Calculated properties

At the RPBE-D3//r2SCAN+rVV10 level, H2O2 adsorbed at the hydroxylated (001) surface of anatase TiO2, with a terminal OH density of 4.7 nm⁻² (adsorbed without dissociation, 0.78/nm²) (remark: not checked against measurements; the real surface's reconstruction is left out) shows an electronic adsorption energy ΔE_ads, exothermic negative of -0.49 eV. According to r2SCAN+rVV10, the reaction Si-C + HCl → Si-Cl + H-C of one molecule with one Si-C bond in hydrogenated amorphous silicon carbonitride (SiCN:H) with 39% H (modelled as Si36N22C28H54) (at one 1.87 Å bond picked as typical, with the attacked Si bonded to 1 N and 3 C, and the leaving C to 2 H and 2 Si at angles of 105°, 113° and 117° to the bond, in the product) (remark: the glass is a bond-switching model) has a Bader atomic charge Q of the attacked silicon centre of 2.85 e, an AIM charge on the departing carbon atom of -0.73 e, a QTAIM charge of the molecule's Cl atom of -0.77 e and a QTAIM charge of the transferred H atom of -0.03 e. At the LAK on r2SCAN geometries level, an O atom (bonded to 1 In and 2 Ga; 3.17 Å from the defect) at an O vacancy (charge +2; the missing O was bonded to 2 In and 1 Ga; nearest metals In at 2.1 Å, Ga at 2.5 Å, In at 2.6 Å, In at 3.2 Å and In at 3.3 Å) in amorphous oxide of In and Ga in the atomic ratio 1:1 (remark: such values missed their lab check; a learned potential made the glass; includes a lasting rearrangement of the glass) shows a C_Q (e²qQ/h) of ¹⁷O of 5.32 MHz. At the r2SCAN+rVV10//rev-vdW-DF2 level, the reaction MoCp2Cl2* + B* → MoCp2Cl* + BCl* on Mo(110) (remark: the same calculation in rev-vdW-DF2 missed its lab check; the barrier may be far too high, as the path may not begin at the reactant's lowest pose) shows an activation energy E_a (reference: reactants adsorbed separately) of 1.76 eV. At the DD-PBE0 on r2SCAN+rVV10 geometries level, perovskite SrTiO3 with 1 Ge for Ti in 4 formula units (stress-free, space group P4/m) (remark: not checked against measurements) shows a computed VBM–CBM gap of 3.5 eV. At the HSE06 + Boltzmann transport with a constant mean free path level, rhombohedral dicalcium nitride (Ca2N) (space group R-3m, no. 166) (crystal structure from r2SCAN) (remark: not checked against measurements; without dispersion, so weakly bound layers or chains may lie too far apart) shows a transverse orbital magnetoresistance ratio averaged over three axes for field times mean free path of 100 T nm of 0.16 %, a transverse orbital magnetoresistance ratio averaged over three axes for field times mean free path of 1000 T nm of 13 %, a longitudinal orbital magnetoresistance Δρ/ρ at Bℓ = 100 T nm, averaged over three axes of 0.069 % and a longitudinal orbital magnetoresistance Δρ/ρ at Bℓ = 1000 T nm, averaged over three axes of 5.3 %. According to HSE06, a lone Bi adatom on free-standing Cairo-pentagonal monolayer PdSe2 (remark: not checked against measurements) has a binding energy of the free neutral atom to the sheet (positive if bound) of 1.20 eV. At the r2SCAN level, a suspended (111)-oriented film, 1.76 nm in thickness, of cubic rhodium metal (Rh) (space group Fm-3m, no. 225) (8 atomic planes, ordered array of 8 N adatoms per nm² on the upper surface, at 300 K, current flow in the [10-1] direction) (remark: not checked against measurements; magnetic here, unlike the bulk, perhaps spuriously; functionals differ widely on its moments; the adsorbed layer is unstable against desorbing as molecules) shows a conductance per unit width in the ballistic limit (Fermi energy shifted by -0.2 eV) of 35.6 G₀/nm, a conductance per unit width in the ballistic limit (Fermi energy shifted by -0.1 eV) of 36.1 G₀/nm, a conductance per unit width in the ballistic limit (Fermi energy shifted by +0.1 eV) of 33.6 G₀/nm and a conductance per unit width in the ballistic limit (Fermi energy shifted by +0.2 eV) of 32.7 G₀/nm.